- bilayer of GaSe-type GaInS2 (S-In-Ga-S from the bottom) on GaSe-type GaInS2 (S-Ga-In-S from the bottom) in AbbA BccB stacking, stacking sequence read from the bottom up, capital letters denote anions: DFT-LDA (remark: not checked against measurements) calculated electronic band gap 1.55 eV
- reaction Ru(chd)(CO)3(g) + 3 H2O(g) → Ru(s) + C6H6(g) + 3 CO2(g) + 4 H2(g), chd: 1,3-cyclohexadiene: CCSD(T) with measured sublimation enthalpies enthalpy of reaction at 298 K 0.50 eV